Calculated properties

Formula & Symmetry & Functional & Result \\
\hline
BaMgPF & P4/nmm & r2SCAN & highest polar LO phonon frequency 379 1/cm \\
Sr2Pd3O8 & C2/m & r2SCAN & static dielectric constant 11 \\